Calculated properties

[HISS] ScCuOS (P4/nmm), (101) surface, 16.5 Å film (remark: doubtful: it includes the strain energy of another functional's geometry): surface energy per unit area = 0.05 J/m²
[SevenNet-0 (machine-learned potential)] ZrTi3Au4In8 (I4/mmm): K0 = 89 GPa
[r²SCAN] tetragonal Ca2Au3Ga4Al (P-4m2): cell length a = 4.164 Å, unit-cell edge length c = 11.45 Å
[SevenNet-l3i5 (machine-learned potential)] monoclinic ZrO2 (C2/m): formation energy = -3.29 eV per atom; vs lab value: ZrO2 (phase not stated): formation enthalpy = -1101.3 kJ/mol (298 K)